Computed values

Compound, Space group, System, Theory, Remark, Result
MgCuAl₂ (001) surface, Cmcm, 10.7 Å thick film, r2SCAN, -, average DOS within approximately ±0.2 eV of the Fermi level 0.387 states/eV per atom
PdNi (10-10) surface, R-3m, 5.4 Å thick film, PBE, -, average DOS within approximately ±0.2 eV of the Fermi level 1.685 states/eV per atom; spin polarisation near the Fermi level -75.73 %; max. atomic spin moment m_s 0.917 Bohr magnetons
NbMoN₂ (11-20) surface, P-6m2, 5.9 Å thick film, PBEsol, -, average DOS within approximately ±0.2 eV of the Fermi level 0.455 states/eV per atom
CuAl4, I4/m, -, PBE, -, average DOS within approximately ±0.2 eV of the Fermi level 0.355 states/eV per atom
FeCo₂Pt (010) surface, C2/m, 6.4 Å thick film, LDA, -, average DOS within approximately ±0.2 eV of the Fermi level 1.233 states/eV per atom; spin polarisation near the Fermi level -53.77 %; max. atomic spin moment m_s 2.832 Bohr magnetons
NbSi₂, -, "(0001) slab, t ≈ 13 Å, outermost Nb atoms replaced with Ta", SCAN, -, average DOS within approximately ±0.2 eV of the Fermi level 0.633 states/eV per atom
LiAg₃ (100) surface, I4/mmm, 7.9 Å thick film, LDA, doubtful, average DOS within approximately ±0.2 eV of the Fermi level 0.451 states/eV per atom
Ti₃Pd₅ (110) surface, P4/mmm, 4.7 Å thick film, PBE, -, average DOS within approximately ±0.2 eV of the Fermi level 1.059 states/eV per atom
CoP (100) surface, Pnma, 5.0 Å thick film, LDA, -, average DOS within approximately ±0.2 eV of the Fermi level 0.852 states/eV per atom
CoNiSi₂ (010) surface, Pmc2₁, 17.5 Å thick film, LDA, -, average DOS within approximately ±0.2 eV of the Fermi level 0.432 states/eV per atom
CaC2-type LuC₂, -, -, r2SCAN, -, average DOS within approximately ±0.2 eV of the Fermi level 0.223 states/eV per atom; ⟨v_F⟩ 10.44 10⁵ m/s
Hf₂TiCN₂ (10-10) surface, P-3m1, 8.3 Å thick film, MS2, -, average DOS within approximately ±0.2 eV of the Fermi level 0.420 states/eV per atom
PtCuAl₃, P3m1, -, PBE, -, average DOS within approximately ±0.2 eV of the Fermi level 0.205 states/eV per atom
ZrTiSi4, Amm2, "(010) surface, 5.4 Å film", PBEsol, -, average DOS within approximately ±0.2 eV of the Fermi level 0.793 states/eV per atom
double hexagonal close-packed La (0001) surface, -, 15.2 Å thick film, revPBE, -, average DOS within approximately ±0.2 eV of the Fermi level 1.705 states/eV per atom
CdO, -, "(110) slab, t ≈ 14 Å, outermost Cd atoms replaced with Cu", PBE, -, average DOS within approximately ±0.2 eV of the Fermi level 0.304 states/eV per atom